{"formula": "orthorhombic Pca2₁ Hf0.5Zr0.5O2", "case": "(001) film, -1% biaxial strain, Hf16Zr16O64 SQS cell, homogeneous polarization switching via the tetragonal phase", "xc": "r2SCAN+rVV10", "volume per cation site (TS) [Å³]": 33.10, "computed E_gap (at the transition state) [eV]": 4.9}
{"formula": "model native oxide of W: a-WO3, 4.1 OH nm⁻²", "case": "reaction O-H* + MoO2Cl2 → O-MoO2Cl* + HCl at a full inhibitor layer of acetic acid (bound by AcOH + OH* → C2H3O2* + H2O; 3.4 per nm²), less one molecule per cell,, surface cell area 1.46 nm²", "xc": "HSE06-D3(BJ)//r2SCAN+rVV10", "remark": "not checked against measurements; one patch of a glass that a learned potential made", "energy of the transition state with respect to the separated reactants [eV]": 0.12, "transition-state energy relative to the adsorbed state [eV]": 1.13, "ΔE_TS = E_TS(with inhibitor) − E_TS(without inhibitor), best site on each surface [eV]": 0.44, "ΔE_rxn (separated reactants → adsorbed products) [eV]": -0.15}
{"formula": "GaN", "case": "Li_Ga-Li_i complex, charge -1, Cs symmetry, local vibrational mode: the 8th highest of 9 found about its light atoms, in a phonon gap", "xc": "r2SCAN", "remark": "its lab check passed, but had no case like this; further local modes may be missing", "isotope shift of the harmonic wavenumber (⁶Li in place of ⁷Li at both of the defect's Li) [cm-1]": 20.6}
{"formula": "Cu (111), bare", "case": "reaction Hf(OiPr)4 → Hf(OiPr)3* + OiPr* (Hf(OiPr)4 = tetraisopropoxohafnium) at a full inhibitor layer of acetylacetone (enol) (bound by Hacac → C5H7O2* + ½ H2; 2.7 per nm²), surface cell area 1.48 nm²", "xc": "optB88-vdW//r2SCAN+rVV10", "remark": "not checked against measurements; an unconfirmed saddle; the inhibitors move aside, over an unknown barrier", "energy of the transition state with respect to the separated reactants [eV]": -0.80, "transition-state energy relative to the adsorbed state [eV]": 0.45, "ΔE_TS = E_TS(with inhibitor) − E_TS(without inhibitor), best site on each surface [eV]": 0.31}
{"formula": "2H-MoSe2:Nb (P63/mmc, [Nb] = 5.0×10²⁰ cm⁻³, 3.12% of Mo sites)", "case": "bulk layered compound, periodic impurities in the neutral charge state, lattice vectors from r2SCAN+rVV10 before doping, SOC off", "xc": "r2SCAN on r2SCAN+rVV10 geometries", "remark": "not checked against measurements; the sampled k-points may miss some valleys", "depth of the Fermi level below the VBM [eV]": 0.213, "E_CBM − E_F [eV]": 1.184}
{"formula": "the gas-phase dissociative ionization e⁻ + AsO2Br → AsOBr + O⁺ + 2 e⁻", "xc": "r2SCAN-D4//ωB97X-D3(BJ)", "remark": "not checked against measurements", "0 K thermochemical limit for the reaction [eV]": 16.70}
{"formula": "Ru (0001), bare", "case": "reaction MoCl5 → MoCl4* + Cl* at a full inhibitor layer of (dimethylamino)trimethylsilane (bound by SiMe3(NMe2) → SiC5H14N* + ½ H2; 1.9 per nm²), 1.57 nm² supercell, gas pressure 10 Pa", "xc": "transition-state theory on rev-vdW-DF2//r2SCAN+rVV10", "remark": "not checked against measurements; the inhibitors move aside, over an unknown barrier; the product can fall back, so it assumes a further step that takes 1 s; with estimated vibrations", "log10(net TOF / s⁻¹) at 250 °C, without competing reactions": 2.3, "log10(net TOF / s⁻¹) at 400 °C, without competing reactions": 1.9, "log10(net TOF / s⁻¹) at 550 °C, without competing reactions": 1.7}
{"formula": "gas-phase reaction Si(CH3)3(NHSi(CH3)3) + B(OH)(OSiH3)2 → Si(CH3)3(OB(OSiH3)2) + Si(CH3)3(NH2)", "case": "second reactant: a molecular model of boron's hydroxyl; surface modeled: silica", "xc": "ωB97X-D3(BJ)", "entropy of activation at 298 K and 1 bar (singlet pathway, from separated reactants) [J/(mol K)]": -209.1, "ZPE contribution to ΔH‡ relative to the separated reactants on the singlet surface [kJ mol⁻¹]": 8.8}
{"formula": "Br2/β-Si3N4(0001) adsorption system with site densities of 6.0 per nm² for NH2 and 6.0 per nm² for NH", "case": "0.67 intact molecules per nm²", "xc": "HSE06-D3//r2SCAN+rVV10", "remark": "not checked against measurements", "E_slab+ads − E_slab − E_ads,free [eV]": -0.84}
{"formula": "wurtzite-structure ZnO with 16.7% of its cation sites occupied by Cd", "case": "unstressed, disorder represented by a single Zn40Cd8O48 quasirandom cell", "xc": "HSE06", "remark": "not checked against measurements", "piezoelectrically stiffened longitudinal sound velocity along the c axis [km s⁻¹]": 6.02}
{"formula": "wz-ZnO:Li,B with 16.7% Li and 16.7% B as percentages of all cation sites", "case": "zero external stress, random alloy modelled by one Zn32Li8B8O48 SQS, no domain walls", "xc": "HSE06", "remark": "not checked against measurements", "e33 [C/m²]": 1.05, "e31 [C/m²]": -0.40, "e15 [C/m²]": -0.30, "e31,f [C/m²]": -0.88}
{"formula": "clean Si(100) (p(2×2), buckled dimers)", "case": "one impact of a neutral 50 eV Ar atom, incident perpendicular to a 0 K slab, targeted 0.1 Å from the uppermost Si atom, undeflected path passing 0.10 Å from a top Si atom and 1.82 Å from one 1.4 Å below the top", "xc": "r2SCAN molecular dynamics", "remark": "one trajectory, not a mean", "kinetic energy of the remaining atoms at the end of the simulation (406 fs) [eV]": 5.15, "ΔE_pot at end of run (406 fs) [eV]": 15.88, "energy lost to the surrounding solid (modeled as damping) by the end of the simulation at 406 fs [eV]": 27.47}
{"formula": "splitting of Mo(CH3)F5* into co-products MoF5* and CH3* on the (321) face of molybdenum", "xc": "harmonic transition-state theory on rev-vdW-DF2", "remark": "this method missed its lab check on barriers; further bonds break past the saddle", "log₁₀ of the forward rate constant k_f (s⁻¹) at 200 °C": 12.4, "log₁₀ of the forward rate constant k_f (s⁻¹) at 300 °C": 12.4, "log₁₀ of the forward rate constant k_f (s⁻¹) at 400 °C": 12.4, "common logarithm of the rate constant of the back reaction in s⁻¹ per site, at 300 °C and unit coverages": -2.8}
{"formula": "amorphous In-Zn oxide (In:Zn = 1:3)", "case": "Zn atom (bonded to 4 O; 2.73 Å from the defect) at an O vacancy (charge 0; the missing O was bonded to 3 In and 1 Zn; nearest metals In at 2.0 Å, In at 2.0 Å, In at 2.7 Å, Zn at 2.7 Å and Zn at 2.9 Å)", "xc": "LAK on r2SCAN geometries", "remark": "such values missed their lab check; a learned potential made the glass; it may ionize in a larger cell; the sign means little, as η is near 1", "⁶⁷Zn quadrupole coupling constant (C_Q) [MHz]": -24.6}
{"formula": "GaInO4Zn", "sg": "P2/m", "case": "Li_Zn-Li_Zn complex, cation-ordered structure, lowest-energy configuration for each charge state", "xc": "HSE06", "remark": "the pair may not be bound; not checked against measurements", "relaxation volume ΔV_rel of the -2 charge state, Fermi energy at the valence band edge [Å³]": -6.0, "relaxation volume in charge state -2 with the Fermi level at the conduction band minimum [Å³]": -13.4, "strain derivative of the defect formation energy, dE_f/dε, for biaxial tension in the (001) plane, q = -2, E_F at the VBM [meV/%]": -112, "strain derivative of the defect formation energy under uniaxial tension along [100], charge state -2, Fermi level at the VBM [meV/%]": -25}
{"formula": "gas-phase reaction Si(NHEt)(NMe2)3 → SiH(NMe2)3 + HN=CHMe", "xc": "ωB97M-V//PBE0-D3(BJ)", "remark": "not checked against measurements", "ΔH‡ (298 K), one step [kJ mol⁻¹]": 319.7, "Δ‡G (one step, 298 K, 1 bar) [kJ mol⁻¹]": 324, "Δ‡G (one step, 500 K, 1 bar) [kJ mol⁻¹]": 326, "Δ‡G (one step, 700 K, 1 bar) [kJ mol⁻¹]": 328}
{"formula": "amorphous oxide with a metal composition of In:Ga:Zn = 3:1:2", "case": "metal with the most spin at an O vacancy (charge +1)", "xc": "HSE06 on r2SCAN geometries", "remark": "not checked against measurements; a learned potential made the glass; this method's Ga and In couplings were 30 to 70% too small in two measured radicals; the isotropic part lacks core polarization; such forms are almost never the stable ones; some sites may ionize in a larger cell; some sites aren't minima in HSE06", "isotropic ⁶⁹Ga hyperfine coupling (mean over 6 sites where that is Ga) [MHz]": 1413, "isotropic ⁶⁹Ga hyperfine coupling (lowest of 6 sites where that is Ga) [MHz]": 541, "isotropic ⁶⁹Ga hyperfine coupling (highest of 6 sites where that is Ga) [MHz]": 2676, "scatter (1σ) of the isotropic ⁶⁹Ga hyperfine coupling (over 6 sites where that is Ga) [MHz]": 738}
{"formula": "HI* on Co/Si-terminated CoSi(100)", "xc": "detailed balance with unit sticking on rev-vdW-DF2", "remark": "this method missed its lab check on binding energies", "log₁₀ of the desorption rate coefficient in s⁻¹ at 200 °C": 7.2, "log₁₀ of the desorption rate coefficient in s⁻¹ at 300 °C": 8.4, "log₁₀ of the desorption rate coefficient in s⁻¹ at 400 °C": 9.3}
{"formula": "initially bare amorphous HfO2, after replacing 2.5 O per nm² by S", "case": "1.20 nm² cell", "xc": "r2SCAN+rVV10", "remark": "a rebuilt layer, which a real surface needn't reach; one patch of a glass that a learned potential made", "shift of the vacuum level from the unmodified surface, relative to the potential deep in the slab [eV]": 0.35}
{"formula": "interstitial H at the interface between SiO2 and Si0.5Ge0.5(001) strained to the Si lattice", "case": "1.8 Å inside a-SiO2 from interface 1, Si coordination number 1 (q = +1) and 1 (q = -1)", "xc": "HSE06", "remark": "one site in one model; one charge is only metastable; this method missed its lab check", "(+1/0) charge transition level above the VBM of Si0.5Ge0.5 [eV]": -0.23, "E_CBM(Si0.5Ge0.5) − ε(+1/0) [eV]": 0.97, "+1/0 CTL referenced to the VBM of amorphous SiO2 [eV]": 3.87, "energy from the +1/0 transition level up to the amorphous SiO2 CBM [eV]": 3.61}
{"formula": "SF6 on NH-terminated TiN(111), with 1 ML NH in the next-layer N sites", "case": "coverage 1.08 per nm², reacted: split into SF4 (unbound) and 2 × F (on Ti), 2 S-F bonds opened", "xc": "r2SCAN+rVV10", "remark": "not checked against measurements; an idealized termination; other products may be lower", "reactive chemisorption energy, gas-phase reference (negative = exothermic) [eV]": -3.07}
{"formula": "c-In2O3", "case": "point defect Al_i, q = +3, defect density 1×10²⁰ cm⁻³, without phonon-carrier scattering", "xc": "PBEsol (partly with r2SCAN force constants) + T-matrix and Boltzmann transport", "remark": "the same calculation in r2SCAN missed its lab check on dopants that give free carriers; the defect's scattering is probably a little low", "lattice thermal conductivity κ_L at room temperature with the defect modeled as a massless force-constant perturbation [W/m-K]": 8.31}
{"formula": "a-SiN:H with 20 at.% H (Si44N62H26 model)", "case": "reaction Si-H + H2 → Si-H + H2 of one molecule with one Si-H bond, at one 1.47 Å bond picked for a low product, with the attacked Si bonded to 1 H and 3 N, and the leaving H to 1 Si, at the transition state", "xc": "r2SCAN+rVV10", "remark": "the glass is a bond-switching model; other bonds change too", "partial-Hessian imaginary frequency (remaining host atoms fixed) [cm^-1]": 1307, "internuclear distance r between the attacked silicon and the leaving hydrogen [Å]": 1.72, "Si(attacked)–H(attacking, from the molecule) distance [Å]": 1.65, "internuclear distance r between the attacking and transferred H atoms of the molecule [Å]": 1.16, "separation between the leaving and transferred hydrogen atoms [Å]": 0.99}
{"formula": "Al in place of Zr at the 180° domain wall on (010) in polar orthorhombic (Pca21) ZrO2", "case": "with the tetragonal pattern kept and the polar layers in register, charge -1, defect at (0, 0, 0) of the non-polar parent's cell, one defect per 54 Å² of wall", "xc": "r2SCAN+rVV10", "shortest bond length of Al at its most favourable position at the domain wall [Å]": 1.83, "net atomic charge of Al from Bader analysis, most stable site at the DW [e]": 2.58, "min. Al bond length (preferred domain) [Å]": 1.90, "Bader charge of Al in its preferred domain [e]": 2.60}